Calculated properties

* MoS2Se2W (space group P3m1, trigonal), neutral vacancy on the W sublattice (VW) (next to 6 S), relative to the pure elements, supercell of 36 atoms: optB88-vdW (remark: doubtful: it includes the strain energy of another functional's geometry) ΔE_f 5.38 eV
* YAlO3 (space group Pnma), neutral Al vacancy, 40-atom cell, from the pure elements: AM05 (remark: doubtful: it includes the strain energy of another functional's geometry) ΔE_f 12.24 eV
* C4Nb2TaTi (space group P2/m, monoclinic), neutral Ta-on-Nb antisite (TaNb) (site 2 of 2), relative to the pure elements, supercell of 32 atoms: r2SCAN+rVV10 ΔE_f -0.14 eV
* Al2GaInO6 (space group R3, rhombohedral), neutral In-on-Ga antisite (InGa), relative to the pure elements, supercell of 40 atoms: PBE (remark: doubtful: it includes the strain energy of another functional's geometry) ΔE_f 1.48 eV